Simulation summary

AgCuBr₂ in P3m1, trigonal / PBE0+D3(BJ)-ATM / computed electronic band gap: 2.7 eV
TiBiI in P3m1, trigonal, at 1 gigapascals / r²SCAN+rVV10+SOC / computed electronic band gap: 0.0 eV
LiSbO3 in R-3 / mBJ / computed electronic band gap: 4.7 eV
InGaS2, sheet / DFT-PBEsol / computed electronic band gap: 2.0 eV
Ga₂S₃ (gallium(III) sulfide) in R3̄c, rhombohedral / hybrid DFT (HSE06) / computed electronic band gap: 1.3 eV; vs measured: Ga2S3 (Cc): band gap = 3.2 eV
Hg2Cd2SeTe3 in Pmmm / DFT (LDA) / computed electronic band gap: 0.0 eV
SnSiO4 in I-4 / optB88-vdW / computed electronic band gap: 2.9 eV
ordered Ge₀.₅Si₀.₅O₂ in C2, monoclinic, biaxially strained by +1.5% in the (001) plane / DFT-PBEsol / computed electronic band gap: 3.9 eV
LuGa₃O₆ in Cm, monoclinic / HSE06@PBE / computed electronic band gap: 4.3 eV
ordered W₀.₅Mo₀.₅S₂, 2D sheet, uniaxially strained in-plane by +1.5%, normal to a shortest lattice vector / DFT-PBE / computed electronic band gap: 1.6 eV
ordered Sn₀.₅Ge₀.₅Se in R3m, rhombohedral / rev-vdW-DF2 (remark: doubtful) / computed electronic band gap: 0.3 eV
GaTe (gallium telluride), 2D sheet / hybrid DFT (HSE06) / computed electronic band gap: 2.1 eV
AlPO4 in I-4, -0.75% biaxial strain in the (001) plane / HSE06@PBE / computed electronic band gap: 7.7 eV; vs measured: unstrained AlPO4 (phase not stated): optical gap = 8.1 eV
Zr3Fe4Sb2 in P-62m, at 3 GPa / DFT-PBEsol / computed electronic band gap: 0.0 eV
Sn₂PbSi in Pmm2, orthorhombic, biaxially strained by -0.75% in the (001) plane / DFT (LDA) / computed electronic band gap: 0.0 eV
KLiHI in P4mm, tetragonal, biaxially strained by -1.5% in the (100) plane / MS2 / computed electronic band gap: 4.3 eV